First-principles data

Compound  Method  α_V/3 (r2SCAN+U, full QHA, 300 K) [ppm/K]  Degree of cancellation of the positive thermal expansivity contribution by negative-γ phonon modes at T = 300 K (Hubbard-corrected r2SCAN) [%]
alpha-CoSO₄  r2SCAN+U  8.8  8